DFT results

[DFT (r2SCAN)] carbon [Fd-3m], Ti_C, total spin moment of 1 μB in the +1 charge state and 0 μB in the 0 charge state (remark: one charge would lose its carrier to a band; such barriers missed their lab check, and real ones can be far lower): classical barrier to hole trapping by the defect in charge state 0, from configuration-coordinate curves = 0.26 eV
[DFT (r2SCAN)] β-gallium(III) oxide [C2/m], Se_O, O site with Ga coordination number 3 and average bond distance 1.91 Å, supercell moment 0 μB for charge +4, 1 μB for charge +3, metastable atomic arrangement for charge +4 (remark: it has rearranged away from the named sites; one charge is never the lowest (negative U); an unsure charge correction; from an extrapolated curve; such barriers missed their lab check, and real ones can be far lower): classical electron trapping barrier from configuration-coordinate potential energy curves, defect charge +4 before capture = 0.10 eV, Marcus barrier for electron capture in charge state +4 = 0.05 eV
[DD-r²SCAN] wurtzite gallium(III) nitride [P6_3mc], V_N-Zn_Ga complex, total spin moment of 1 μB in the +1 charge state and 0 μB in the 0 charge state (remark: one charge is never the lowest (negative U); such barriers missed their lab check, and real ones can be far lower): classical electron trapping barrier from configuration-coordinate potential energy curves, defect charge +1 before capture = 0.69 eV, Marcus barrier for electron capture in charge state +1 = 0.72 eV, Marcus-theory energy barrier to hole capture, initial charge 0 = 0.01 eV
[DD-r²SCAN] monoclinic hafnia, Ti_Hf-Mg_Hf complex, spin magnetic moments of 0 and 1 μB in charge states 0 and -1, respectively, metastable in charge state -1 (remark: one charge is never the lowest (negative U); the host also self-traps holes; such barriers missed their lab check, and real ones can be far lower): classical barrier to hole trapping by the defect in charge state -1, from configuration-coordinate curves = 2.21 eV, Marcus-theory energy barrier to hole capture, initial charge -1 = 1.76 eV
[DFT (r2SCAN)] wurtzite ZnO [P63mc], Na on Zn's site next to a vacancy of O, net spin 1 μB at charge 0 and 0 μB at charge -1 (remark: one charge is never the lowest (negative U); from an extrapolated curve; such barriers missed their lab check, and real ones can be far lower): classical barrier to hole trapping by the defect in charge state -1, from configuration-coordinate curves = 0.01 eV
[HISS] InGaZnO4 [P2/m], Zn on Ga's site next to a vacancy of Ga, with its cations ordered, net spin 0 μB at charge -2 and 1 μB at charge -3, in a metastable form at charge -2 (remark: one charge is never the lowest (negative U); may be a broken-symmetry spin state; a lower electronic state was found; the pair isn't bound at some charges; the carrier changes its orbital on the way; from an extrapolated curve; such barriers missed their lab check, and real ones can be far lower): classical barrier to hole trapping by the defect in charge state -3, from configuration-coordinate curves = 0.07 eV
[HISS] BN [F-43m], C on B's site, net spin 0 μB at charge +1 and 1 μB at charge 0 (remark: one charge is never the lowest (negative U); from an extrapolated curve; such barriers missed their lab check, and real ones can be far lower): classical electron trapping barrier from configuration-coordinate potential energy curves, defect charge +1 before capture = 0.35 eV, Marcus barrier for electron capture in charge state +1 = 0.25 eV, Marcus-theory energy barrier to hole capture, initial charge 0 = 1.13 eV
[DD-r²SCAN] diamond cubic silicon [Fd-3m], S_Si-C_Si complex, total spin moment of 1 μB in the +1 charge state and 0 μB in the 0 charge state (remark: such barriers missed their lab check, and real ones can be far lower): classical electron trapping barrier from configuration-coordinate potential energy curves, defect charge +1 before capture = 1.26 eV, Marcus barrier for electron capture in charge state +1 = 0.87 eV, Marcus-theory energy barrier to hole capture, initial charge 0 = 0.23 eV
[hybrid DFT (HSE06)] sinoite (disilicon dinitride oxide), Sb_Si, spin magnetic moments of 1 and 0 μB in charge states -2 and -3, respectively, metastable in charge state -3 (remark: one charge is never the lowest (negative U); the same atoms are lower as another defect; such barriers missed their lab check, and real ones can be far lower): classical electron trapping barrier from configuration-coordinate potential energy curves, defect charge -2 before capture = 0.02 eV, Marcus barrier for electron capture in charge state -2 = 0.01 eV
[DFT (r2SCAN)] fluorite calcium fluoride, H_i, total spin moment of 0 μB in the +1 charge state and 1 μB in the 0 charge state (remark: one charge is never the lowest (negative U); one vibration describes it poorly; such barriers missed their lab check, and real ones can be far lower): classical barrier to hole trapping by the defect in charge state 0, from configuration-coordinate curves = 0.05 eV
[hybrid DFT (HSE06)] 3C-silicon carbide [F-43m], B_C, total spin moment of 1 μB in the 0 charge state and 0 μB in the -1 charge state (remark: the carrier changes its orbital on the way; from an extrapolated curve; such barriers missed their lab check, and real ones can be far lower): classical barrier to hole trapping by the defect in charge state -1, from configuration-coordinate curves = 0.08 eV
[DFT (r2SCAN)] c-indium(III) oxide, V_In-Ga_In complex, In sites: CN = 6 to O, d_avg = 2.19 Å, and CN = 6 to O, d_avg = 2.19 Å, M = 1 μB (q = 0), 0 μB (q = -1) (remark: a lower electronic state was found; such barriers missed their lab check, and real ones can be far lower): classical electron trapping barrier from configuration-coordinate potential energy curves, defect charge 0 before capture = 0.20 eV, Marcus barrier for electron capture in charge state 0 = 0.15 eV
[hybrid DFT (HSE06)] wurtzite aluminum nitride [P6_3mc], Co_Al, total spin moment of 4 μB in the 0 charge state and 3 μB in the -1 charge state (remark: from an extrapolated curve; such barriers missed their lab check, and real ones can be far lower): classical barrier to hole trapping by the defect in charge state -1, from configuration-coordinate curves = 0.78 eV
[DFT (r2SCAN)] periclase (magnesia), Hg_Mg, total spin moment of 2 μB in the +2 charge state and 1 μB in the +1 charge state (remark: one charge would lose its carrier to a band; the carrier changes its orbital on the way; such barriers missed their lab check, and real ones can be far lower): classical barrier to hole trapping by the defect in charge state +1, from configuration-coordinate curves = 0.23 eV
[hybrid DFT (HSE06)] hexagonal lanthana [P-3m1], N_O, spin magnetic moments of 1 and 0 μB in charge states +6 and +5, respectively, metastable in charge state +5 (remark: it has rearranged away from the named sites; one charge is never the lowest (negative U); an unsure charge correction; such barriers missed their lab check, and real ones can be far lower): classical electron trapping barrier from configuration-coordinate potential energy curves, defect charge +6 before capture = 1.63 eV
[DFT (r2SCAN)] rutile TiO2 [P42/mnm], Ir on Ti's site, net spin 3 μB at charge +2 and 2 μB at charge +1 (remark: depends on the cell's size; from an extrapolated curve; such barriers missed their lab check, and real ones can be far lower): classical electron trapping barrier from configuration-coordinate potential energy curves, defect charge +2 before capture = 0.29 eV
[hybrid DFT (HSE06)] zinc-blende SiGe [F-43m], P on Ge's site next to a vacancy of Si, an ordered alloy, net spin 0 μB at charge +1 and 1 μB at charge 0 (remark: from an extrapolated curve; such barriers missed their lab check, and real ones can be far lower): classical electron trapping barrier from configuration-coordinate potential energy curves, defect charge +1 before capture = 1.36 eV
[HISS] α-quartz SiO2 [P3221], Tc on Si's site, net spin 3 μB at charge -2 and 4 μB at charge -3, in a metastable form at charge -2 (remark: an unsure charge correction; such barriers missed their lab check, and real ones can be far lower): classical electron trapping barrier from configuration-coordinate potential energy curves, defect charge -2 before capture = 0.03 eV, Marcus barrier for electron capture in charge state -2 = 0.03 eV
[DFT (r2SCAN)] tetragonal STO, Ag_Ti, total spin moment of 2 μB in the -1 charge state and 1 μB in the -2 charge state (remark: the carrier changes its orbital on the way; depends on the cell's size; may include a distortion of the host itself; from an extrapolated curve; such barriers missed their lab check, and real ones can be far lower): classical electron trapping barrier from configuration-coordinate potential energy curves, defect charge -1 before capture = 0.01 eV
[hybrid DFT (HSE06)] c-boron arsenide, Ge_B, total spin moment of 0 μB in the +1 charge state and 1 μB in the 0 charge state (remark: such barriers missed their lab check, and real ones can be far lower): classical electron trapping barrier from configuration-coordinate potential energy curves, defect charge +1 before capture = 0.00 eV, Marcus barrier for electron capture in charge state +1 = 0.00 eV
[HISS] α-aluminum oxide, V_O-V_O complex, total spin moment of 1 μB in the -1 charge state and 0 μB in the -2 charge state (remark: such barriers missed their lab check, and real ones can be far lower): classical electron trapping barrier from configuration-coordinate potential energy curves, defect charge -1 before capture = 0.00 eV, Marcus barrier for electron capture in charge state -1 = 0.00 eV
[HISS] hafnium orthosilicate [I4_1/amd], Mn_Hf, total spin moment of 4 μB in the +1 charge state and 3 μB in the 0 charge state (remark: the spin is unsure; such barriers missed their lab check, and real ones can be far lower): classical barrier to hole trapping by the defect in charge state 0, from configuration-coordinate curves = 0.00 eV, Marcus-theory energy barrier to hole capture, initial charge 0 = 0.01 eV
[HISS] ordered Hf0.5Zr0.5O2 [Pc], Ti_Hf, total spin moment of 1 μB in the -1 charge state and 2 μB in the -2 charge state (remark: such barriers missed their lab check, and real ones can be far lower): classical electron trapping barrier from configuration-coordinate potential energy curves, defect charge -1 before capture = 0.01 eV, Marcus barrier for electron capture in charge state -1 = 0.01 eV
[DD-r²SCAN] β-silicon nitride, H_i-Ge_Si complex, spin magnetic moments of 1 and 0 μB in charge states -2 and -3, respectively, metastable in charge state -3 (remark: it has rearranged away from the named sites; one charge is never the lowest (negative U); the pair isn't bound at some charges; such barriers missed their lab check, and real ones can be far lower): classical electron trapping barrier from configuration-coordinate potential energy curves, defect charge -2 before capture = 0.08 eV, Marcus barrier for electron capture in charge state -2 = 0.08 eV